Relaxed structures from a DFT study of Cr on Si's site at the 30° Shockley partial in Si (Fd-3m)

They can include metastable forms and reference structures, such as a clean host or a free molecule. Learned potentials proposed many of the starting structures, and made any amorphous part.

The defect in the perfect supercell (CrSi575, charge -1, net moment 3 μB), relaxed in r2SCAN:
576
Lattice="20.0042 -18.8602 0 20.0042 18.8602 0 0 0 15.3993" pbc="T T T"
Si 20.003 -16.508 -0.001
Si 22.227 -15.718 -0.001
Si 17.781 -12.578 -0.001
Si 11.114 -10.218 0
Si 17.782 -10.22 -0.001
Si 13.337 -9.431 0
Si 13.336 -7.073 0
Si 20.003 -7.075 0
Si 8.89 -6.286 0.003
Si 15.558 -6.287 -0.001
Si 8.89 -3.928 0.002
Si 15.558 -3.929 0
Si 4.444 -3.141 0.003
Si 11.113 -3.142 0.001
Si 17.781 -3.144 0
Si 4.446 -0.783 0.001
Si 11.113 -0.784 0.002
Si 17.781 -0.786 0.004
Si 6.669 0.005 0.001
Si 13.335 0.003 0.003
Si 20.004 0 0
Si 6.672 2.363 0
Si 13.336 2.361 0.005
Si 20.004 2.358 0.005
Si 15.566 3.129 0.017
Si 22.227 3.144 0.002
Si 28.895 3.144 -0.001
Si 8.895 3.154 0
Si 15.571 5.48 0.037
Si 22.227 5.502 0.007
Si 28.895 5.501 0.002
Si 11.121 6.311 0
Si 17.785 6.288 0.011
Si 24.449 6.288 0.003
Si 31.118 6.285 -0.001
Si 17.778 8.648 0.014
Si 24.449 8.645 0.007
Si 13.366 9.449 0.031
Si 20.005 9.428 0.012
Si 26.672 9.431 0.003
Si 13.297 11.815 0.006
Si 20.029 11.784 0.037
Si 26.672 11.789 0.006
Si 15.552 12.54 0.029
Si 22.244 12.573 0.018
Si 22.225 14.931 0.005
Si 17.762 15.702 0.001
Si 19.998 18.853 0
Si 18.892 -15.721 1.924
Si 18.895 -13.363 1.923
Si 25.567 -13.356 1.923
Si 14.447 -12.58 1.923
Si 21.119 -12.574 1.923
Si 14.448 -10.221 1.924
Si 21.123 -10.216 1.921
Si 27.798 -10.209 1.916
Si 10.003 -9.43 1.925
Si 16.67 -9.433 1.923
Si 23.348 -9.43 1.918
Si 10.002 -7.072 1.927
Si 16.668 -7.075 1.923
Si 23.368 -7.072 1.906
Si 30.021 -7.068 1.886
Si 12.224 -6.286 1.925
Si 18.89 -6.289 1.922
Si 25.605 -6.292 1.889
Si 5.555 -3.927 1.929
Si 12.224 -3.928 1.926
Si 18.892 -3.931 1.923
Si 25.575 -3.935 1.906
Si 32.229 -3.945 1.886
Si 27.802 -3.157 1.896
Si 34.452 -3.162 1.913
Si 7.778 -3.141 1.927
Si 14.446 -3.142 1.925
Si 21.115 -3.145 1.919
Si 1.109 -0.788 1.926
Si 7.78 -0.783 1.926
Si 14.447 -0.783 1.928
Si 21.115 -0.787 1.923
Si 27.793 -0.799 1.907
Si 34.451 -0.802 1.916
Si 3.332 0 1.926
Si 10.002 0.005 1.926
Si 16.671 -0.003 1.933
Si 23.338 0 1.919
Si 30.025 -0.041 1.889
Si 36.671 -0.009 1.923
Si 30.015 2.328 1.907
Si 36.674 2.35 1.922
Si 3.336 2.358 1.925
Si 10.004 2.363 1.926
Si 16.672 2.353 1.943
Si 23.338 2.357 1.925
Si 5.558 3.147 1.925
Si 18.893 3.145 1.932
Si 25.561 3.144 1.921
Si 32.231 3.132 1.918
Si 12.225 3.153 1.929
Si 12.226 5.511 1.928
Si 18.892 5.504 1.938
Si 25.561 5.501 1.926
Si 32.229 5.492 1.922
Si 7.786 6.293 1.923
Si 21.116 6.287 1.935
Si 27.783 6.289 1.924
Si 14.46 8.637 1.948
Si 21.113 8.645 1.938
Si 27.784 8.646 1.927
Si 10.02 9.436 1.913
Si 16.677 9.425 1.947
Si 23.337 9.431 1.933
Si 16.679 11.779 1.948
Si 23.344 11.789 1.944
Si 25.565 12.575 1.935
Si 18.884 14.926 1.928
Si 21.108 15.714 1.929
Si 32.243 -6.296 1.956
Si 14.454 6.283 1.953
Si 18.898 12.569 1.952
Si 20.004 -16.506 3.85
Si 22.227 -15.718 3.85
Si 15.56 -13.365 3.848
Si 22.231 -13.36 3.848
Si 17.782 -12.577 3.848
Si 24.454 -12.572 3.848
Si 11.114 -10.22 3.849
Si 17.784 -10.219 3.847
Si 24.459 -10.214 3.844
Si 13.336 -9.433 3.849
Si 20.008 -9.433 3.845
Si 26.684 -9.428 3.843
Si 13.335 -7.075 3.849
Si 20.012 -7.075 3.839
Si 26.689 -7.071 3.835
Si 15.556 -6.288 3.848
Si 22.239 -6.29 3.83
Si 28.916 -6.29 3.825
Si 15.558 -3.93 3.849
Si 22.231 -3.932 3.839
Si 28.9 -3.933 3.831
Si 31.127 -3.163 3.825
Si 17.781 -3.146 3.849
Si 24.456 -3.148 3.831
Si 24.454 -0.79 3.838
Si 31.121 -0.803 3.835
Si 20.004 0 3.849
Si 26.678 -0.005 3.831
Si 33.342 -0.013 3.842
Si 33.341 2.346 3.845
Si 26.675 2.353 3.84
Si 28.9 3.132 3.831
Si 35.562 3.136 3.847
Si 28.897 5.493 3.841
Si 31.119 6.282 3.846
Si 8.894 -6.285 3.853
Si 8.891 -3.927 3.852
Si 35.555 -3.937 3.852
Si 4.441 -3.143 3.854
Si 11.113 -3.14 3.851
Si 4.444 -0.785 3.852
Si 11.114 -0.782 3.852
Si 17.782 -0.79 3.855
Si 37.782 -0.792 3.85
Si 6.667 0.003 3.851
Si 13.336 0.006 3.853
Si 6.67 2.361 3.85
Si 13.335 2.365 3.856
Si 20.004 2.358 3.854
Si 8.893 3.149 3.852
Si 15.559 3.148 3.867
Si 22.227 3.144 3.85
Si 8.895 5.507 3.851
Si 15.556 5.507 3.882
Si 22.228 5.501 3.857
Si 11.117 6.296 3.855
Si 17.78 6.289 3.866
Si 24.45 6.288 3.852
Si 17.78 8.646 3.874
Si 24.45 8.645 3.856
Si 11.118 8.655 3.852
Si 13.343 9.437 3.874
Si 20.003 9.431 3.867
Si 26.672 9.433 3.852
Si 13.328 11.793 3.928
Si 19.998 11.789 3.882
Si 26.676 11.79 3.857
Si 15.555 12.565 3.875
Si 22.223 12.573 3.868
Si 22.221 14.931 3.856
Si 17.774 15.71 3.855
Si 20.001 18.856 3.851
Si 18.892 -15.721 5.774
Si 18.894 -13.363 5.773
Si 25.565 -13.356 5.774
Si 14.448 -12.577 5.772
Si 21.117 -12.575 5.773
Si 14.449 -10.219 5.773
Si 21.119 -10.218 5.771
Si 27.791 -10.21 5.774
Si 10.003 -9.431 5.774
Si 16.672 -9.433 5.772
Si 23.342 -9.431 5.769
Si 10.005 -7.073 5.777
Si 16.672 -7.075 5.769
Si 23.336 -7.073 5.76
Si 30.014 -7.065 5.77
Si 12.226 -6.287 5.775
Si 18.895 -6.29 5.764
Si 25.556 -6.287 5.753
Si 5.556 -3.928 5.778
Si 12.225 -3.928 5.775
Si 18.894 -3.933 5.771
Si 25.559 -3.929 5.759
Si 32.224 -3.94 5.77
Si 34.448 -3.154 5.782
Si 7.779 -3.141 5.777
Si 14.447 -3.142 5.775
Si 21.116 -3.145 5.765
Si 27.781 -3.142 5.753
Si 1.108 -0.789 5.778
Si 7.78 -0.783 5.776
Si 14.447 -0.784 5.777
Si 21.117 -0.787 5.77
Si 27.782 -0.785 5.759
Si 34.448 -0.796 5.774
Si 3.331 -0.001 5.777
Si 10.003 0.005 5.777
Si 16.671 -0.001 5.779
Si 23.34 -0.002 5.764
Si 30.004 0.003 5.753
Si 36.671 -0.007 5.776
Si 3.334 2.357 5.775
Si 10.004 2.364 5.778
Si 16.671 2.356 5.787
Si 23.339 2.356 5.772
Si 30.005 2.359 5.761
Si 36.673 2.351 5.774
Si 5.557 3.146 5.775
Si 18.893 3.143 5.781
Si 25.562 3.143 5.766
Si 32.23 3.138 5.769
Si 12.226 3.154 5.781
Si 12.224 5.513 5.786
Si 18.893 5.501 5.787
Si 25.562 5.5 5.773
Si 32.23 5.496 5.771
Si 7.784 6.292 5.776
Si 14.443 6.309 5.807
Si 21.116 6.287 5.782
Si 27.785 6.285 5.766
Si 21.117 8.645 5.788
Si 27.785 8.643 5.773
Si 14.432 8.675 5.824
Si 10.011 9.437 5.782
Si 16.663 9.435 5.798
Si 23.339 9.431 5.782
Si 16.637 11.792 5.825
Si 23.34 11.789 5.788
Si 18.871 12.57 5.807
Si 25.562 12.575 5.781
Si 18.882 14.928 5.786
Si 21.107 15.713 5.782
Si 32.241 -6.296 5.915
Si 20.003 -16.507 7.7
Si 22.226 -15.718 7.7
Si 15.559 -13.364 7.698
Si 22.229 -13.361 7.699
Si 17.782 -12.577 7.698
Si 24.451 -12.572 7.699
Si 11.115 -10.217 7.699
Si 17.783 -10.219 7.697
Si 24.453 -10.215 7.696
Si 13.338 -9.431 7.698
Si 20.005 -9.433 7.695
Si 26.675 -9.426 7.697
Si 13.339 -7.073 7.699
Si 19.999 -7.075 7.691
Si 26.656 -7.068 7.681
Si 8.893 -6.286 7.702
Si 15.562 -6.287 7.697
Si 22.217 -6.288 7.683
Si 28.871 -6.279 7.669
Si 8.891 -3.928 7.701
Si 15.56 -3.93 7.698
Si 22.223 -3.93 7.69
Si 28.883 -3.922 7.679
Si 35.546 -3.937 7.72
Si 4.443 -3.143 7.703
Si 11.114 -3.141 7.7
Si 17.783 -3.146 7.697
Si 24.444 -3.142 7.684
Si 31.102 -3.124 7.669
Si 4.445 -0.785 7.702
Si 11.114 -0.783 7.701
Si 17.783 -0.788 7.702
Si 24.447 -0.785 7.69
Si 31.108 -0.773 7.681
Si 37.78 -0.793 7.704
Si 6.668 0.003 7.701
Si 13.337 0.004 7.702
Si 20.006 -0.001 7.698
Si 26.669 0.003 7.684
Si 33.337 -0.006 7.697
Si 6.67 2.361 7.701
Si 13.337 2.362 7.705
Si 20.006 2.356 7.703
Si 26.671 2.36 7.691
Si 33.339 2.352 7.696
Si 15.559 3.149 7.71
Si 22.229 3.142 7.699
Si 35.562 3.139 7.699
Si 8.892 3.151 7.703
Si 28.891 3.152 7.684
Si 8.894 5.509 7.704
Si 15.557 5.509 7.724
Si 22.228 5.5 7.705
Si 28.894 5.506 7.693
Si 11.115 6.302 7.711
Si 17.781 6.29 7.712
Si 24.451 6.286 7.7
Si 31.119 6.286 7.696
Si 17.779 8.647 7.718
Si 24.451 8.644 7.705
Si 11.115 8.662 7.72
Si 20.002 9.43 7.712
Si 26.674 9.429 7.701
Si 19.997 11.788 7.724
Si 26.675 11.787 7.704
Si 22.222 12.572 7.711
Si 22.224 14.93 7.705
Si 17.768 15.71 7.711
Si 19.999 18.856 7.702
Si 13.331 9.467 7.775
Si 15.523 12.566 7.775
Si 13.279 11.828 7.969
Si 18.89 -15.722 9.625
Si 18.892 -13.364 9.624
Si 25.565 -13.355 9.625
Si 14.448 -12.575 9.623
Si 21.115 -12.576 9.623
Si 14.449 -10.217 9.623
Si 21.116 -10.219 9.621
Si 27.793 -10.204 9.625
Si 10.004 -9.431 9.624
Si 16.672 -9.432 9.623
Si 23.337 -9.431 9.62
Si 30.01 -9.399 9.639
Si 10.005 -7.073 9.626
Si 16.671 -7.074 9.623
Si 23.32 -7.073 9.608
Si 29.948 -7.036 9.608
Si 12.227 -6.286 9.624
Si 18.894 -6.289 9.621
Si 25.532 -6.283 9.599
Si 5.556 -3.929 9.627
Si 12.225 -3.928 9.625
Si 18.893 -3.931 9.622
Si 25.55 -3.925 9.609
Si 32.175 -3.887 9.608
Si 34.423 -3.157 9.639
Si 7.779 -3.141 9.626
Si 14.448 -3.143 9.624
Si 21.115 -3.145 9.619
Si 27.77 -3.135 9.604
Si 1.109 -0.789 9.627
Si 7.78 -0.783 9.626
Si 14.448 -0.785 9.626
Si 21.116 -0.787 9.622
Si 27.776 -0.778 9.609
Si 34.443 -0.799 9.625
Si 3.332 0 9.626
Si 10.003 0.004 9.626
Si 16.672 0 9.627
Si 23.338 0 9.619
Si 29.993 0.025 9.599
Si 36.666 -0.008 9.628
Si 3.335 2.357 9.625
Si 10.005 2.363 9.627
Si 16.671 2.357 9.631
Si 23.339 2.357 9.624
Si 29.999 2.374 9.609
Si 36.672 2.35 9.624
Si 5.558 3.147 9.626
Si 18.894 3.144 9.629
Si 25.561 3.144 9.62
Si 32.228 3.143 9.62
Si 12.227 3.151 9.629
Si 12.23 5.509 9.632
Si 18.893 5.502 9.635
Si 25.562 5.501 9.625
Si 32.23 5.5 9.622
Si 7.783 6.297 9.628
Si 14.448 6.303 9.65
Si 21.116 6.287 9.631
Si 27.785 6.287 9.623
Si 21.115 8.644 9.635
Si 27.785 8.644 9.626
Si 16.667 9.433 9.639
Si 23.338 9.43 9.63
Si 23.339 11.788 9.632
Si 18.878 12.567 9.649
Si 25.562 12.573 9.628
Si 18.888 14.924 9.632
Si 21.11 15.713 9.629
Si 14.443 8.662 9.691
Si 16.653 11.786 9.692
Si 32.111 -6.204 9.981
Si 20.002 -16.51 11.549
Si 22.224 -15.72 11.549
Si 15.56 -13.361 11.548
Si 22.227 -13.363 11.549
Si 17.782 -12.576 11.549
Si 24.448 -12.574 11.548
Si 11.114 -10.217 11.55
Si 17.783 -10.218 11.548
Si 24.449 -10.217 11.546
Si 13.337 -9.431 11.549
Si 20.006 -9.432 11.547
Si 26.668 -9.426 11.545
Si 13.337 -7.073 11.55
Si 20.004 -7.074 11.547
Si 26.613 -7.069 11.529
Si 15.559 -6.287 11.549
Si 22.226 -6.287 11.544
Si 28.809 -6.283 11.511
Si 35.545 -3.987 11.549
Si 15.559 -3.929 11.549
Si 22.225 -3.93 11.544
Si 28.881 -3.921 11.522
Si 17.782 -3.145 11.548
Si 24.447 -3.143 11.54
Si 31.085 -3.065 11.51
Si 24.448 -0.786 11.544
Si 37.779 -0.805 11.549
Si 31.093 -0.732 11.529
Si 20.005 -0.001 11.549
Si 26.671 0.002 11.54
Si 33.334 0.001 11.545
Si 6.673 2.363 11.55
Si 26.671 2.359 11.545
Si 33.34 2.356 11.546
Si 28.894 3.144 11.546
Si 35.562 3.142 11.548
Si 8.905 5.514 11.549
Si 28.895 5.501 11.549
Si 11.126 6.318 11.547
Si 31.118 6.285 11.548
Si 11.162 8.681 11.549
Si 17.757 15.694 11.547
Si 8.892 -6.286 11.551
Si 8.891 -3.928 11.551
Si 4.444 -3.142 11.552
Si 11.114 -3.142 11.55
Si 4.446 -0.784 11.551
Si 11.114 -0.784 11.551
Si 17.782 -0.788 11.551
Si 6.669 0.004 11.55
Si 13.337 0.003 11.551
Si 13.337 2.36 11.553
Si 20.005 2.357 11.553
Si 15.562 3.142 11.558
Si 22.228 3.143 11.55
Si 8.896 3.154 11.55
Si 15.563 5.498 11.564
Si 22.228 5.501 11.555
Si 17.784 6.289 11.562
Si 24.451 6.287 11.552
Si 17.779 8.647 11.559
Si 24.451 8.645 11.554
Si 20.004 9.429 11.563
Si 26.673 9.43 11.552
Si 13.374 9.516 11.605
Si 20.009 11.786 11.563
Si 26.674 11.788 11.553
Si 15.49 12.509 11.605
Si 22.231 12.573 11.559
Si 22.226 14.931 11.554
Si 19.996 18.851 11.55
Si 32.291 -6.331 12.558
Cr 14.162 11.204 13.201
Si 30.106 -7.042 13.308
Si 32.233 -4.033 13.308
Si 30.024 -9.397 13.445
Si 34.426 -3.172 13.445
Si 18.889 -15.723 13.473
Si 18.893 -13.365 13.473
Si 25.57 -13.353 13.472
Si 14.448 -12.576 13.473
Si 21.115 -12.577 13.473
Si 14.448 -10.218 13.474
Si 21.117 -10.219 13.472
Si 27.805 -10.202 13.463
Si 10.003 -9.431 13.475
Si 16.671 -9.432 13.473
Si 23.339 -9.431 13.471
Si 10.002 -7.073 13.476
Si 16.671 -7.074 13.474
Si 23.333 -7.073 13.475
Si 12.225 -6.286 13.475
Si 18.893 -6.288 13.473
Si 25.552 -6.286 13.471
Si 5.556 -3.928 13.477
Si 12.224 -3.928 13.475
Si 18.893 -3.93 13.474
Si 25.559 -3.928 13.464
Si 7.779 -3.141 13.476
Si 14.447 -3.142 13.475
Si 21.115 -3.144 13.471
Si 27.782 -3.143 13.453
Si 1.111 -0.787 13.475
Si 7.78 -0.783 13.475
Si 14.447 -0.784 13.477
Si 21.116 -0.786 13.474
Si 27.781 -0.786 13.464
Si 34.446 -0.811 13.463
Si 3.334 0.001 13.475
Si 10.002 0.003 13.475
Si 16.671 -0.002 13.477
Si 23.338 0 13.47
Si 30.002 0.007 13.471
Si 36.666 -0.014 13.47
Si 36.672 2.346 13.471
Si 3.337 2.359 13.474
Si 10.003 2.361 13.475
Si 16.672 2.355 13.483
Si 23.338 2.357 13.475
Si 30.003 2.361 13.475
Si 5.56 3.149 13.474
Si 12.225 3.148 13.477
Si 18.894 3.143 13.48
Si 25.561 3.144 13.472
Si 32.229 3.141 13.472
Si 12.22 5.506 13.476
Si 18.894 5.5 13.485
Si 25.561 5.501 13.476
Si 32.23 5.498 13.473
Si 14.459 6.236 13.513
Si 7.788 6.299 13.47
Si 21.117 6.286 13.482
Si 27.784 6.287 13.475
Si 14.45 8.572 13.488
Si 21.117 8.644 13.485
Si 27.784 8.644 13.477
Si 16.666 9.433 13.483
Si 23.34 9.43 13.481
Si 16.74 11.81 13.488
Si 23.342 11.788 13.484
Si 18.946 12.58 13.512
Si 25.563 12.574 13.479
Si 18.887 14.934 13.477
Si 21.112 15.716 13.478
Si 28.995 -6.293 15.298
Si 31.157 -3.237 15.298
Si 15.558 -13.367 15.397
Si 22.232 -13.359 15.397
Si 24.456 -12.57 15.396
Si 24.462 -10.211 15.392
Si 20.005 -9.433 15.397
Si 26.689 -9.426 15.386
Si 26.741 -7.07 15.354
Si 22.225 -6.289 15.397
Si 35.542 -3.958 15.378
Si 22.228 -3.931 15.395
Si 28.913 -3.943 15.361
Si 24.451 -3.145 15.39
Si 31.137 -0.853 15.355
Si 24.45 -0.787 15.394
Si 37.779 -0.798 15.396
Si 26.673 -0.002 15.39
Si 33.342 -0.019 15.386
Si 33.339 2.342 15.393
Si 26.672 2.356 15.396
Si 35.561 3.134 15.396
Si 8.9 5.513 15.397
Si 11.134 8.674 15.377
